First-principles data

## Rb2LiRhBr6 [Fm-3m]
HSE06, on PBEsol's cells results
pressure coefficient of the HSE06 band gap: -28.0 meV per GPa

## Li3ScO3 [Pm-3m]
HSE06, on r2SCAN's cells results
pressure coefficient of the HSE06 band gap: -8.5 meV per GPa
band-gap deformation potential ∂Eg/∂ln V calculated with HSE06: 1.06 eV

## Ca3LaSbTe3 [P42/mcm]
HSE06, on r2SCAN's cells results
pressure coefficient of the HSE06 band gap: -60.6 meV per GPa
band-gap deformation potential ∂Eg/∂ln V calculated with HSE06: 2.62 eV

## Cs2AgBiI6 [#164]
HSE06, on r2SCAN+rVV10's cells results
pressure coefficient of the HSE06 band gap: -219.4 meV per GPa

## Li2GaAlTe4 [#82]
HSE06, on r2SCAN's cells results
pressure coefficient of the HSE06 band gap: -38.8 meV per GPa

## K2CdSn [#63]
HSE06, on r2SCAN's cells results
pressure coefficient of the HSE06 band gap: -49.3 meV per GPa

## antifluorite Rb2Se
HSE06, on r2SCAN+rVV10's cells results
pressure coefficient of the HSE06 band gap: 127.8 meV per GPa

## KNaSeS [P63mc]
HSE06, on r2SCAN+rVV10's cells results
pressure coefficient of the HSE06 band gap: 3.0 meV per GPa

## CsMgBr3 [#221]
HSE06, on r2SCAN+rVV10's cells results
pressure coefficient of the HSE06 band gap: 129.1 meV per GPa

## Rb2MgHgBr6 [P4/m]
HSE06, on r2SCAN's cells results
pressure coefficient of the HSE06 band gap: 126.0 meV per GPa
band-gap deformation potential ∂Eg/∂ln V calculated with HSE06: -3.45 eV

## Cs2AgSbI6 [#164]
HSE06, on r2SCAN+rVV10's cells results
pressure coefficient of the HSE06 band gap: -203.1 meV per GPa

## K4MgZnSn2 [#51]
HSE06, on r2SCAN's cells results
pressure coefficient of the HSE06 band gap: 12.6 meV per GPa

## KNaSe2 [P63/mmc]
HSE06, on r2SCAN+rVV10's cells results
pressure coefficient of the HSE06 band gap: -6.9 meV per GPa

## InPaF6 [Cmme]
HSE06, on r2SCAN's cells results
pressure coefficient of the HSE06 band gap: -210.4 meV per GPa
band-gap deformation potential ∂Eg/∂ln V calculated with HSE06: 4.63 eV

## Li3LuO3 [#167]
HSE06, on r2SCAN's cells results
pressure coefficient of the HSE06 band gap: 21.4 meV per GPa
band-gap deformation potential ∂Eg/∂ln V calculated with HSE06: -2.37 eV

## K3Na2Se4I [#160]
HSE06, on r2SCAN+rVV10's cells results
pressure coefficient of the HSE06 band gap: -0.2 meV per GPa

## pyrite FeS2 [#205]
HSE06, on r2SCAN's cells results
pressure coefficient of the HSE06 band gap: -19.3 meV per GPa

## TlBSe3 [#9]
HSE06, on r2SCAN's cells results
pressure coefficient of the HSE06 band gap: -100.2 meV per GPa

## KNaTe [#62]
HSE06, on r2SCAN+rVV10's cells results
pressure coefficient of the HSE06 band gap: 165.8 meV per GPa

## K2AgBi [#63]
HSE06, on r2SCAN's cells results
pressure coefficient of the HSE06 band gap: 200.9 meV per GPa

## Rb2AgInCl6 double perovskite [Fm-3m]
HSE06, on r2SCAN+rVV10's cells results
pressure coefficient of the HSE06 band gap: -35.8 meV per GPa

## KAt [#221]
HSE06, on r2SCAN+rVV10's cells results
pressure coefficient of the HSE06 band gap: 100.0 meV per GPa

## TlCuHfSe3 [#63]
HSE06, on r2SCAN's cells results
pressure coefficient of the HSE06 band gap: -6.0 meV per GPa

## Cs2KTlBr6 [Fm-3m]
HSE06, on r2SCAN+rVV10's cells results
pressure coefficient of the HSE06 band gap: 115.6 meV per GPa

## Cs2PdICl5 [#107]
HSE06, on r2SCAN+rVV10's cells results
pressure coefficient of the HSE06 band gap: -277.1 meV per GPa

## InAsF6 [#148]
HSE06, on r2SCAN's cells results
pressure coefficient of the HSE06 band gap: -209.2 meV per GPa
band-gap deformation potential ∂Eg/∂ln V calculated with HSE06: 4.04 eV

## TlAuCl2 [#140]
HSE06, on r2SCAN's cells results
pressure coefficient of the HSE06 band gap: -333.3 meV per GPa

## Cs2PtP2 [#63]
HSE06, on r2SCAN+rVV10's cells results
pressure coefficient of the HSE06 band gap: -203.2 meV per GPa

## mixed-valence perovskite CsAuI3
HSE06, on r2SCAN+rVV10's cells results
pressure coefficient of the HSE06 band gap: -329.2 meV per GPa
band-gap deformation potential ∂Eg/∂ln V calculated with HSE06: 5.36 eV

## CsYMgTe2S [#63]
HSE06, on r2SCAN+rVV10's cells results
pressure coefficient of the HSE06 band gap: -121.5 meV per GPa
band-gap deformation potential ∂Eg/∂ln V calculated with HSE06: 2.82 eV